{"formula": "bare Ru(0001)", "case": "tetrakis(ethylmethylamido)hafnium adsorbed on a full inhibitor layer of (dimethylamino)trimethylsilane (bound by SiMe3(NMe2) → SiC5H14N* + ½ H2; 1.9 per nm²), less one molecule per cell,, 1.57 nm² cell", "xc": "transition-state theory on rev-vdW-DF2//r2SCAN+rVV10", "remark": "not checked against measurements; the inhibitors move aside, over an unknown barrier; with estimated vibrations", "Arrhenius activation energy Ea,des for desorption of the intact molecule, T = 250 °C [eV]": 2.25, "log10 of the rate coefficient for molecular desorption in s⁻¹ at 150 °C": -3.0, "log10 of the rate coefficient for molecular desorption in s⁻¹ at 250 °C": 2.2, "log10 of the rate coefficient for molecular desorption in s⁻¹ at 350 °C": 5.6}